DFT results

Experimentally, undoped ZnGeP2 (chalcopyrite, I-42d) has a band gap of 2.2 eV (298 K). We ran HSE06 on Mo replacing Zn in chalcopyrite-type ZGP (1 in every 8 substituted) and found that its calculated max. energy gap near EF is 1.024 eV and its calculated energy separation between the highest filled and lowest empty states is 1.024 eV.
We ran r2SCAN on a (001) slab of monoclinic titanium vanadium carbide (Ti₂V₃C₄) in C2/m (6.3 Å thick layer) and found that its E_vac − EF is 3.11 eV.
We ran BEEF-vdW on orthorhombic Au₄CuGa₂ intermetallic in Pbam (remark: doubtful: it includes the strain energy of another functional's geometry) and found that its formation energy from the elements is -0.07 eV atom⁻¹.
We ran MVS on a neutral S vacancy (next to 3 Cd and 1 Mg) in Mg3Cd3S4Te2 in Pm (24-atom cell) and found that its calculated max. energy gap near EF is 1.472 eV and its calculated energy separation between the highest filled and lowest empty states is 1.472 eV.
When orthorhombic indium copper oxide (InCu₃O₂) in Cmce is calculated with GAM (remark: doubtful: it includes the strain energy of another functional's geometry), the formation energy from the elements is -0.26 eV atom⁻¹.
We ran PBEsol on Mn replacing Ru in tetragonal Ru₂Ir₃Zn intermetallic in P4/mmm (with 25% manganese) and found that its length of lattice vector a is 2.692 Å, its lattice constant c is 11.20 Å, its mean distance between the dopant and its 12 nearest neighbours is 2.651 Å and its lattice volume change on a per-atom basis is -1.302 %.
We ran r2SCAN+rVV10 on Bi replacing Mo (site 1 of 2) in orthorhombic WMoS₃Se in Imm2 (1 in every 4 substituted) (remark: doubtful) and found that its net spin magnetic moment per cell is 0.242 μB and its highest spin moment of any atom is 0.128 μB.
When InGa5P6 in Pmm2 is calculated with HSE06, the length of lattice vector a is 3.911 Å, the length of lattice vector b is 11.76 Å and the lattice constant c is 5.535 Å.